Computed values

1. SnAlS2 (No. 166): DFT-r2SCAN colour CIELAB (L*) 72, colour CIELAB (a*) -3, colour CIELAB (b*) 12, colour CIELAB (C*) 12